Simulation summary

gaseous Sn(SiH3)4, name: tetrakis(silyl)tin; binary-encounter-Bethe (BEB) theory on Hartree-Fock orbitals with an ωB97M-V threshold (remark: not checked against measurements); total EI cross section (70 eV) 22.0 Å²; total EI cross section (100 eV) 20.2 Å²; total EI cross section (200 eV) 14.6 Å²; total EI cross section (500 eV) 7.97 Å²; total EI cross section (1000 eV) 4.69 Å²
gaseous RuMeCl2, name: dichloro(methyl)ruthenium; binary-encounter-Bethe (BEB) theory on Hartree-Fock orbitals with an ωB97M-V threshold (remark: not checked against measurements; Hartree-Fock's electronic state may differ from DFT's); total EI cross section (70 eV) 14.0 Å²; total EI cross section (100 eV) 13.6 Å²; total EI cross section (200 eV) 10.8 Å²; total EI cross section (500 eV) 6.34 Å²; total EI cross section (1000 eV) 3.84 Å²
gaseous Ta(NEt)Br3, name: tribromo(ethylimido)tantalum; binary-encounter-Bethe (BEB) theory on Hartree-Fock orbitals with an ωB97M-V threshold (remark: not checked against measurements; Hartree-Fock's electronic state may differ from DFT's); total EI cross section (70 eV) 22.4 Å²; total EI cross section (100 eV) 21.4 Å²; total EI cross section (200 eV) 16.6 Å²; total EI cross section (500 eV) 9.55 Å²; total EI cross section (1000 eV) 5.74 Å²
gaseous Zr(SMe)4, name: tetrakis(methanethiolato)zirconium; binary-encounter-Bethe (BEB) theory on Hartree-Fock orbitals with an ωB97M-V threshold (remark: not checked against measurements; Hartree-Fock's electronic state may differ from DFT's); total EI cross section (70 eV) 30.2 Å²; total EI cross section (100 eV) 28.7 Å²; total EI cross section (200 eV) 22.0 Å²; total EI cross section (500 eV) 12.5 Å²; total EI cross section (1000 eV) 7.50 Å²
gaseous Ga(CF3), name: (trifluoromethyl)gallium; binary-encounter-Bethe (BEB) theory on Hartree-Fock orbitals with an ωB97M-V threshold (remark: not checked against measurements); total EI cross section (70 eV) 6.97 Å²; total EI cross section (100 eV) 7.33 Å²; total EI cross section (200 eV) 6.64 Å²; total EI cross section (500 eV) 4.46 Å²; total EI cross section (1000 eV) 2.90 Å²
gaseous dmbd, name: 2,3-dimethyl-1,3-butadiene; binary-encounter-Bethe (BEB) theory on Hartree-Fock orbitals with an ωB97M-V threshold (remark: not checked against measurements); total EI cross section (70 eV) 14.6 Å²; total EI cross section (100 eV) 14.2 Å²; total EI cross section (200 eV) 11.2 Å²; total EI cross section (500 eV) 6.54 Å²; total EI cross section (1000 eV) 3.96 Å²
gaseous SiCpH, name: (cyclopentadienyl)hydridosilicon; binary-encounter-Bethe (BEB) theory on Hartree-Fock orbitals with an ωB97M-V threshold (remark: not checked against measurements); total EI cross section (70 eV) 15.0 Å²; total EI cross section (100 eV) 14.2 Å²; total EI cross section (200 eV) 10.9 Å²; total EI cross section (500 eV) 6.25 Å²; total EI cross section (1000 eV) 3.76 Å²
gaseous Co(SiH3)(CO), name: carbonyl(silyl)cobalt; binary-encounter-Bethe (BEB) theory on Hartree-Fock orbitals with an ωB97M-V threshold (remark: not checked against measurements; its ionization threshold is unsure; Hartree-Fock's electronic state may differ from DFT's); total EI cross section (70 eV) 10.5 Å²; total EI cross section (100 eV) 10.3 Å²; total EI cross section (200 eV) 8.43 Å²; total EI cross section (500 eV) 5.24 Å²; total EI cross section (1000 eV) 3.29 Å²
gaseous MoClBr4, name: tetrabromochloromolybdenum; binary-encounter-Bethe (BEB) theory on Hartree-Fock orbitals with an ωB97M-V threshold (remark: not checked against measurements; its ionization threshold is unsure; Hartree-Fock's electronic state may differ from DFT's); total EI cross section (70 eV) 21.8 Å²; total EI cross section (100 eV) 20.7 Å²; total EI cross section (200 eV) 15.8 Å²; total EI cross section (500 eV) 9.04 Å²; total EI cross section (1000 eV) 5.41 Å²
gaseous Ge(NHMe)4, name: tetrakis(methylamino)germane; binary-encounter-Bethe (BEB) theory on Hartree-Fock orbitals with an ωB97M-V threshold (remark: not checked against measurements); total EI cross section (70 eV) 24.0 Å²; total EI cross section (100 eV) 23.5 Å²; total EI cross section (200 eV) 18.7 Å²; total EI cross section (500 eV) 11.0 Å²; total EI cross section (1000 eV) 6.65 Å²
gaseous SnH3(tBu), name: (tert-butyl)trihydridotin; binary-encounter-Bethe (BEB) theory on Hartree-Fock orbitals with an ωB97M-V threshold (remark: not checked against measurements); total EI cross section (70 eV) 15.7 Å²; total EI cross section (100 eV) 15.0 Å²; total EI cross section (200 eV) 11.5 Å²; total EI cross section (500 eV) 6.60 Å²; total EI cross section (1000 eV) 3.96 Å²
gaseous MoCl2(OH), name: dichloro(hydroxo)molybdenum; binary-encounter-Bethe (BEB) theory on Hartree-Fock orbitals with an ωB97M-V threshold (remark: not checked against measurements; Hartree-Fock's electronic state may differ from DFT's); total EI cross section (70 eV) 11.9 Å²; total EI cross section (100 eV) 11.7 Å²; total EI cross section (200 eV) 9.45 Å²; total EI cross section (500 eV) 5.62 Å²; total EI cross section (1000 eV) 3.42 Å²
gaseous ZrCpMe3, name: (cyclopentadienyl)trimethylzirconium; binary-encounter-Bethe (BEB) theory on Hartree-Fock orbitals with an ωB97M-V threshold (remark: not checked against measurements; Hartree-Fock's electronic state may differ from DFT's); total EI cross section (70 eV) 24.3 Å²; total EI cross section (100 eV) 23.5 Å²; total EI cross section (200 eV) 18.5 Å²; total EI cross section (500 eV) 10.8 Å²; total EI cross section (1000 eV) 6.51 Å²
gaseous MgH(vinyl), name: hydrido(vinyl)magnesium; binary-encounter-Bethe (BEB) theory on Hartree-Fock orbitals with an ωB97M-V threshold (remark: not checked against measurements); total EI cross section (70 eV) 8.59 Å²; total EI cross section (100 eV) 8.01 Å²; total EI cross section (200 eV) 6.00 Å²; total EI cross section (500 eV) 3.37 Å²; total EI cross section (1000 eV) 2.00 Å²
gaseous GaH2(NEtMe), name: (ethylmethylamido)dihydridogallium; binary-encounter-Bethe (BEB) theory on Hartree-Fock orbitals with an ωB97M-V threshold (remark: not checked against measurements); total EI cross section (70 eV) 14.1 Å²; total EI cross section (100 eV) 13.8 Å²; total EI cross section (200 eV) 11.1 Å²; total EI cross section (500 eV) 6.67 Å²; total EI cross section (1000 eV) 4.13 Å²
gaseous SeF2, name: selenium difluoride; binary-encounter-Bethe (BEB) theory on Hartree-Fock orbitals with an ωB97M-V threshold (remark: not checked against measurements); total EI cross section (70 eV) 5.12 Å²; total EI cross section (100 eV) 5.26 Å²; total EI cross section (200 eV) 4.54 Å²; total EI cross section (500 eV) 2.87 Å²; total EI cross section (1000 eV) 1.80 Å²
gaseous InCl(OH2), name: aquachloroindium; binary-encounter-Bethe (BEB) theory on Hartree-Fock orbitals with an ωB97M-V threshold (remark: not checked against measurements); total EI cross section (70 eV) 9.73 Å²; total EI cross section (100 eV) 9.48 Å²; total EI cross section (200 eV) 7.69 Å²; total EI cross section (500 eV) 4.67 Å²; total EI cross section (1000 eV) 2.89 Å²
gaseous CoI(CO)2, name: dicarbonyliodocobalt; binary-encounter-Bethe (BEB) theory on Hartree-Fock orbitals with an ωB97M-V threshold (remark: not checked against measurements; its ionization threshold is unsure; Hartree-Fock's electronic state may differ from DFT's); total EI cross section (70 eV) 12.7 Å²; total EI cross section (100 eV) 12.5 Å²; total EI cross section (200 eV) 10.3 Å²; total EI cross section (500 eV) 6.39 Å²; total EI cross section (1000 eV) 3.99 Å²
gaseous GaHCl, name: chlorohydridogallium; binary-encounter-Bethe (BEB) theory on Hartree-Fock orbitals with an ωB97M-V threshold (remark: not checked against measurements); total EI cross section (70 eV) 6.81 Å²; total EI cross section (100 eV) 6.50 Å²; total EI cross section (200 eV) 5.12 Å²; total EI cross section (500 eV) 3.11 Å²; total EI cross section (1000 eV) 1.95 Å²
gaseous HfCl3(NHtBu), name: (tert-butylamido)trichlorohafnium; binary-encounter-Bethe (BEB) theory on Hartree-Fock orbitals with an ωB97M-V threshold (remark: not checked against measurements; Hartree-Fock's electronic state may differ from DFT's); total EI cross section (70 eV) 24.6 Å²; total EI cross section (100 eV) 24.0 Å²; total EI cross section (200 eV) 19.0 Å²; total EI cross section (500 eV) 11.1 Å²; total EI cross section (1000 eV) 6.73 Å²
gaseous AgCl(N2), name: chloro(dinitrogen)silver; binary-encounter-Bethe (BEB) theory on Hartree-Fock orbitals with an ωB97M-V threshold (remark: not checked against measurements; Hartree-Fock's electronic state may differ from DFT's); total EI cross section (70 eV) 11.0 Å²; total EI cross section (100 eV) 10.9 Å²; total EI cross section (200 eV) 8.98 Å²; total EI cross section (500 eV) 5.49 Å²; total EI cross section (1000 eV) 3.40 Å²
gaseous MoOCl(OtBu), name: (tert-butoxo)chlorooxomolybdenum; binary-encounter-Bethe (BEB) theory on Hartree-Fock orbitals with an ωB97M-V threshold (remark: not checked against measurements; Hartree-Fock's electronic state may differ from DFT's); total EI cross section (70 eV) 19.3 Å²; total EI cross section (100 eV) 19.2 Å²; total EI cross section (200 eV) 15.7 Å²; total EI cross section (500 eV) 9.46 Å²; total EI cross section (1000 eV) 5.79 Å²
gaseous GaMeF, name: fluoro(methyl)gallium; binary-encounter-Bethe (BEB) theory on Hartree-Fock orbitals with an ωB97M-V threshold (remark: not checked against measurements); total EI cross section (70 eV) 6.57 Å²; total EI cross section (100 eV) 6.64 Å²; total EI cross section (200 eV) 5.67 Å²; total EI cross section (500 eV) 3.65 Å²; total EI cross section (1000 eV) 2.33 Å²
gaseous CoBr(CO)3, name: bromotricarbonylcobalt; binary-encounter-Bethe (BEB) theory on Hartree-Fock orbitals with an ωB97M-V threshold (remark: not checked against measurements; Hartree-Fock's electronic state may differ from DFT's; a ground state's spin is unsure); total EI cross section (70 eV) 13.4 Å²; total EI cross section (100 eV) 13.6 Å²; total EI cross section (200 eV) 11.6 Å²; total EI cross section (500 eV) 7.35 Å²; total EI cross section (1000 eV) 4.62 Å²